Calculated properties

| compound | space group | system | theory | result |
|---|---|---|---|---|
| PtCu3Al8 | C222 | - | RPBE | calculated bandgap energy 0.00 eV |
| rhombohedral Li2CuGaAs2 | R3m | 10 GPa | DFT-PBEsol | cell volume per atom 14.7 Å³/atom |